compound	space group	case	method	remark	result
gas-phase reaction Al(CH2CHCH2)(CH3)2 → Al(CH2CHCH2)(CH3) + CH3	-	-	ωB97M(2)//PBE0-D3(BJ)	not checked against measurements	reaction enthalpy at 298 K 339.8 kJ/mol
bare Cu(111)	-	HfCl4 adsorbed on a full inhibitor layer of acetic acid (bound by AcOH → C2H3O2* + ½ H2; 6.7 per nm²), less one molecule per cell,, 1.48 nm² cell, gas at 10 Pa	transition-state theory on r2SCAN+rVV10	not checked against measurements; the inhibitors move aside, over an unknown barrier; with estimated vibrations	log10 of the equilibrium fractional coverage by the intact molecule, ignoring reactions (250 °C) 0.0
gaseous SiMe2(OSiH3)	-	name: dimethyl(siloxo)silicon	PBE0-D3(BJ)//ωB97X-D3(BJ)	not checked against measurements	vertical ionization energy 7.42 eV; adiabatic ionization energy 6.13 eV; vertical electron affinity 0.37 eV; adiabatic electron affinity 1.05 eV; anion vertical detachment energy 1.73 eV
PdMg2Sr	Cmcm	r2SCAN-optimized geometry with lattice parameters a < c < b	LAK + Boltzmann transport with a constant mean free path	the same calculation in r2SCAN missed its lab check; a component's sign depends on the scattering that is assumed; so anisotropic that a polycrystal's value can lie far from the mean	ordinary weak-field Hall coefficient at 295 K (negative if electron-like) (field along a) -0.739 ×10⁻¹⁰ m³/C; ordinary weak-field Hall coefficient at 295 K (negative if electron-like) (field along b) -3.18 ×10⁻¹⁰ m³/C; ordinary weak-field Hall coefficient at 295 K (negative if electron-like) (field along c) 0.232 ×10⁻¹⁰ m³/C; ordinary weak-field Hall coefficient at 295 K (negative if electron-like) (averaged over directions) -1.23 ×10⁻¹⁰ m³/C
magnesia (MgO)	Fm-3m	point defect Ga(Mg), in the q = +1 charge state	r2SCAN + T-matrix	not checked against measurements; the defect's scattering is probably a little low; a weak resonance can come from the cell's size	resonant phonon-scattering frequency 5.5 THz
the aqueous cleavage of the Ga-O bond of Ga(OH)2(H2O)-OGa(OH)2(H2O) (a cluster model of Ga2O3) by water (helped by NH3)	-	3 further explicit waters, etchant at 1 mol/L, hydrolysis	LC-ωPBE-D3(BJ)/SMD//B3LYP-D4	this method missed its lab check; the change with temperature is unreliable; the metal has fewer neighbors than in many solids, so may react far more easily than its film; the metal may hold too few waters; ωB97M-V's barriers on metals are below measured ones; forms with a further bridge, which can be much lower, were left out	log10 of the Eyring rate per bond in s⁻¹ (80 °C, 1 mol/L of etchant) 7.7
an O vacancy near the interface of amorphous HfO2 on amorphous SiO2	-	5.4 Å into the amorphous SiO2 from interface 1, total charge 0, reaction: Si-Si + H2 → Si-H + H-Si	HISS	one path at one site in one model; the products have a lower arrangement; not checked against measurements	energy of the final state relative to the neutral site alone and H2 in the gas 1.58 eV
aqueous reaction of the F⁻ ion with B(OH)2-OSi(OH)3 (a cluster representing borosilicate glass) that breaks the B-O bond	-	associative attack at 1 molar etchant, with 3 more water molecules included explicitly	DLPNO-CCSD(T)/CBS//B3LYP-D4 plus ωB97M-V/SMD solvation	this method missed its lab check	Gibbs energy of the reactant complex relative to the separated reactants (25 °C) 13.0 kJ/mol; Gibbs energy of the first transition state relative to the separated reactants (B-F forms, 25 °C) 36.0 kJ/mol; Gibbs energy of the intermediate relative to the separated reactants (adduct, 25 °C) 0.4 kJ/mol; Gibbs energy of the second transition state relative to the separated reactants (B-O breaks, 25 °C) 68.4 kJ/mol; Gibbs energy of the product complex relative to the separated reactants (25 °C) 10.8 kJ/mol
dissociative (e,2e) ionization of gas-phase P(SiH3) to SiH3⁺ and neutral P	-	-	CCSD(T)//ωB97X-D3(BJ)	not checked against measurements	thermochemical threshold energy at 0 K 10.63 eV
pair of neutral He and Ni atoms in vacuum	-	lowest state found, head-on (180° c.m. scattering), c.m. energies	scalar-relativistic PBE0	not checked against measurements	distance of closest approach (at 1 eV) 1.432 Å; distance of closest approach (at 3 eV) 1.174 Å; distance of closest approach (at 10 eV) 0.946 Å; distance of closest approach (at 30 eV) 0.745 Å; distance of closest approach (at 100 eV) 0.527 Å; distance of closest approach (at 300 eV) 0.3613 Å
monoclinic hafnium dioxide	-	point defect O(i), charge -1, spin 1/2, about C1 symmetry, nucleus: O with 3 Hf at 2.04 to 2.14 Å, 2.51 Å from the atom with the most spin	DD-PBE0 on HSE06 geometries	this charge is never the stable one	isotropic ¹⁷O hyperfine coupling a -8.32 MHz; axial ¹⁷O hyperfine coupling b (A∥ = a + 2b) -6.03 MHz; quadrupole coupling eQVzz/h of ¹⁷O 1.00 MHz; net spin on the atom (in its Voronoi cell) 0.033 electrons
free-standing (100) slab of polar orthorhombic (Pca21) ZrO2 with 6 cation layers	-	bare 1×2 slab, polar axis along c	r2SCAN+rVV10	not checked against measurements; the k-mesh can miss a band edge	electron affinity (from the bulk band edge, mean of both faces) 3.40 eV
nickel monoaluminide (NiAl)	Pm-3m	self-supporting film (orientation (110), thickness 0.61 nm), thickness: 3 atomic layers, top-side adsorbate: ordered F at 8.6 atoms/nm², temperature: 300 K, transport direction: [1-10]	PBEsol on rescaled r2SCAN geometries	not checked against measurements	ballistic conductance per width (Fermi level shifted by -0.2 eV) 7.33 G₀/nm; ballistic conductance per width (Fermi level shifted by -0.1 eV) 7.49 G₀/nm; ballistic conductance per width (Fermi level shifted by +0.1 eV) 6.71 G₀/nm; ballistic conductance per width (Fermi level shifted by +0.2 eV) 6.50 G₀/nm
unimolecular decomposition RuF(CO)⁻ → CO + RuF⁻ in vacuum	-	-	ωB97M-V//ωB97X-D3(BJ)	not checked against measurements	dissociation energy at 0 K 2.72 eV
InGaZnO4 (amorphous, low density, 5.24 g/cm³)	-	O atom (bonded to 2 In and 1 Zn; 3.45 Å from the defect) at an O vacancy holding one H (charge -1; as H on metal; the missing O was bonded to 1 In, 1 Ga and 1 Zn; nearest metals In at 1.5 Å, Ga at 1.7 Å, Zn at 1.9 Å, Zn at 3.4 Å and Zn at 3.4 Å)	DFT-r2SCAN	not checked against measurements; a learned potential made the glass; metals trap two of the electrons, and in HSE06 such forms are almost never as stable as charge +1; without the cell's charged background, about 0.2 eV higher per unit of positive charge; with the core hole its sign may differ	initial-state O 1s binding-energy shift (relative to its element's mean in the defect-free film) -0.46 eV; initial-state O 1s binding-energy shift (relative to the same atom without the defect) -0.26 eV
Zr5Sb3Se	P63/mcm	r2SCAN structure	DFT-r2SCAN	-	product ρλ of resistivity and mean free path (constant mean free path, along a) 25.4 ×10⁻¹⁶ Ω m²; product ρλ of resistivity and mean free path (constant mean free path, along c) 14.0 ×10⁻¹⁶ Ω m²; product ρλ of resistivity and mean free path (constant mean free path, from the conductivity's mean over directions) 20.0 ×10⁻¹⁶ Ω m²